crystal, symmetry, system, method, result
Fe₃Ge₂, R3̄m, parallel spin alignment, PBEsol+SOC, "density of states within about 0.2 eV of the Fermi level 0.678 states/eV per atom; largest spin moment on one atom 1.676 μB; largest orbital moment on one atom, in size 0.049 μB"
Al₂InN₂As, P3m1, -, PBEsol, density of states within about 0.2 eV of the Fermi level 0.146 states/eV per atom